Computed values

Formula, Space group, Method, Result, observed
KAg3Ru2(SO4)6, P-1, r2SCAN meta-GGA, theoretical density 3.72 g cm⁻³; E_hull (compound itself excluded from the hull) 25 meV per atom; cohesive energy 4.22 eV atom⁻¹, -
ScI2Cl, C2/m, r2SCAN+rVV10, theoretical density 3.91 g cm⁻³; E_hull (compound itself excluded from the hull) 21 meV per atom; cohesive energy 3.88 eV atom⁻¹, -
Li3NiFeSc3O8, C2, r2SCAN+U, theoretical density 4.18 g cm⁻³; E_hull (compound itself excluded from the hull) 27 meV per atom, -
Si24O48(O2), P4/mmm, r2SCAN meta-GGA, theoretical density 1.45 g cm⁻³; E_hull (compound itself excluded from the hull) 24 meV per atom; cohesive energy 6.35 eV atom⁻¹, -
potassium hafnium tantalum nitride K3Hf4Ta2N9, C2/m, r2SCAN meta-GGA, theoretical density 9.08 g cm⁻³; E_hull (compound itself excluded from the hull) 74 meV per atom; cohesive energy 6.23 eV atom⁻¹; N(E_F) 0.29 per eV per atom, -
Ca3Cd2Ga9, Immm, r2SCAN meta-GGA, theoretical density 5.66 g cm⁻³; E_hull (compound itself excluded from the hull) 37 meV per atom; cohesive energy 2.81 eV atom⁻¹; N(E_F) 0.32 per eV per atom, -
Bi7Cu8P16TeSe48, C2, r2SCAN+D4, theoretical density 5.26 g cm⁻³; E_hull (compound itself excluded from the hull) 21 meV per atom, -
Hf2ZrSi2, P4/mbm, r2SCAN meta-GGA, theoretical density 9.21 g cm⁻³; E_hull (compound itself excluded from the hull) 23 meV per atom; cohesive energy 6.40 eV atom⁻¹; N(E_F) 0.68 per eV per atom, -
strontium niobium fluoride SrNbF6, R-3m, r2SCAN meta-GGA, theoretical density 2.89 g cm⁻³; E_hull (compound itself excluded from the hull) 62 meV per atom; cohesive energy 5.31 eV atom⁻¹, -
thallium hafnium nitride Tl2Hf5N4, R-3m, r2SCAN meta-GGA, theoretical density 13.72 g cm⁻³; cohesive energy 6.35 eV atom⁻¹; N(E_F) 0.296 per eV per atom, -
CsBeVO4, F-43m, r2SCAN meta-GGA, theoretical density 3.71 g cm⁻³; E_hull (compound itself excluded from the hull) -11 meV per atom; cohesive energy 5.62 eV atom⁻¹, -
Li3VSe4, P-43m, r2SCAN+rVV10, theoretical density 2.86 g cm⁻³; E_hull (compound itself excluded from the hull) 59 meV per atom; cohesive energy 3.64 eV atom⁻¹, -
intermetallic HfAu2, I4/mmm, r2SCAN meta-GGA, theoretical density 17.27 g cm⁻³; E_hull (compound itself excluded from the hull) -40 meV per atom; cohesive energy 5.00 eV atom⁻¹; N(E_F) 0.37 per eV per atom, -
ScMoAl, Pnma, r2SCAN meta-GGA, theoretical density 5.04 g cm⁻³; E_hull (compound itself excluded from the hull) 127 meV per atom; cohesive energy 4.64 eV atom⁻¹; N(E_F) 0.72 per eV per atom, -
cesium tantalum niobium antimonide CsTa28Nb16Sb8, P4/mmm, r2SCAN meta-GGA, theoretical density 10.91 g cm⁻³; cohesive energy 6.64 eV atom⁻¹; N(E_F) 0.955 per eV per atom, -
LuBO3, Pnma, r2SCAN meta-GGA, theoretical density 6.76 g cm⁻³; E_hull (compound itself excluded from the hull) 32 meV per atom; cohesive energy 7.11 eV atom⁻¹, LuBO3 (phase not stated): density 6.9 g/cm³
Ga2SeS, P63mc, r2SCAN meta-GGA, theoretical density 4.32 g cm⁻³; E_hull (compound itself excluded from the hull) 11 meV per atom; cohesive energy 3.50 eV atom⁻¹, -
Ni2ZnGa, Fm-3m, r2SCAN meta-GGA, theoretical density 8.94 g cm⁻³; E_hull (compound itself excluded from the hull) 3 meV per atom; cohesive energy 3.74 eV atom⁻¹; N(E_F) 0.50 per eV per atom, -
Sc5GeS4, I4/m, r2SCAN meta-GGA, theoretical density 3.85 g cm⁻³; E_hull (compound itself excluded from the hull) 5 meV per atom; cohesive energy 5.49 eV atom⁻¹; N(E_F) 0.41 per eV per atom, -
gadolinium vanadium oxide GdVO4, Ia-3d, r2SCAN meta-GGA, theoretical density 5.58 g cm⁻³; E_hull (compound itself excluded from the hull) 142 meV per atom; cohesive energy 6.45 eV atom⁻¹, GdVO4 (I41/amd): density 5.47 g/cm³ (single crystal)
KIn6As5Te2, P-4m2, r2SCAN meta-GGA, theoretical density 5.23 g cm⁻³; E_hull (compound itself excluded from the hull) 16 meV per atom; cohesive energy 2.95 eV atom⁻¹, -
Tl13Sb5O2, P2/c, r2SCAN+rVV10, theoretical density 9.81 g cm⁻³; E_hull (compound itself excluded from the hull) 60 meV per atom; cohesive energy 2.72 eV atom⁻¹; N(E_F) 0.31 per eV per atom, -
Be7C2N2, P-4m2, r2SCAN meta-GGA, theoretical density 2.57 g cm⁻³; E_hull (compound itself excluded from the hull) 46 meV per atom; cohesive energy 5.34 eV atom⁻¹, -
bismuth copper oxide BiCu6O8, R-3, r2SCAN meta-GGA, theoretical density 7.12 g cm⁻³; E_hull (compound itself excluded from the hull) 150 meV per atom; cohesive energy 3.92 eV atom⁻¹; N(E_F) 0.24 per eV per atom, -